First-principles data

- ordered PbSe<sub>1.25</sub>S<sub>0.75</sub> (space group Cm): LDA polycrystalline transverse sound velocity 1.383 km/s, θ<sub>D</sub> from elastic constants 156.0 K